DFT results

| Crystal | Space group | System | Functional | Remark | Result |
|---|---|---|---|---|---|
| RhP3 | #204 | after r2SCAN structural relaxation | LAK | its Fermi surface is small, so slight doping could change this greatly | resistivity–mean free path product, constant-λ approximation 460 ×10⁻¹⁶ Ω m² |
| amorphous Al2O3 with 7.2 OH per nm² | - | reaction O-H* + MoO2Cl2 → O-MoO2Cl* + HCl at a full inhibitor layer of iodoethane (bound by EtI + H* → C2H5* + HI; 4.5 per nm²), 1.11 nm² cell | optB88-vdW//r2SCAN+rVV10 | not checked against measurements; one patch of a glass that a learned potential made; the separated products may be too high; the slab has a lower form | reaction energy between isolated reactants and isolated products -0.48 eV |
| Al3Sc | #221 | O bound to the Al vacancy, O coordinated by 3 Al and 2 Sc, vacancy formation energy included, O referenced to O2 gas and removed Al to elemental Al | PBEsol on rescaled r2SCAN geometries | not checked against measurements | E_sol (no ZPE) -1.77 eV; solution energy E_sol with r²SCAN ZPE -1.75 eV |
| PtAl2 | #225 | N in an interstitial position (N_{i}), 1 bar N2 atmosphere, in the absence of compound formation | r2SCAN meta-GGA | not checked against measurements; a lower, broken-up form of the interstitial isn't counted | log₁₀ ceq (dissolved N atoms per host atom, T = 100 °C) -20.2; log₁₀ ceq (dissolved N atoms per host atom, T = 400 °C) -13.0; log₁₀ ceq (dissolved N atoms per host atom, T = 800 °C) -9.6 |